DFT results

Within PBEsol, Ru self-diffusion along the coincidence interface of Ru(0001) with Al-terminated α-Al2O3(0001) (3:1 supercell match, relative rotation 30°, with the strain (-1.6% and -1.6%) applied to Al2O3) (remark: the same calculation in r2SCAN missed its lab check; an idealized interface; the cell's two interfaces act on each other across the thin layer) is found to have a formation energy of the Ru self-interstitial of 4.49 eV.